Compound  Space group  System  Functional  Remark  Result
Al4As2GaSb3  P1  neutral oxygen at an interstitial site, 40-atom supercell  PBEsol  -  calculated largest spacing between adjacent energy levels near the Fermi level 0.526 eV; calculated occupied-unoccupied gap 0.000 eV
C4Hf3Nb  Cmmm  neutral hafnium-site vacancy (site 1 of 2), 32-atom supercell  HSE06  doubtful: the cell's symmetry or starting geometry may have kept it from a lower structure  density of states N(E) averaged over approximately EF ± 0.4 eV 0.160 states/eV per atom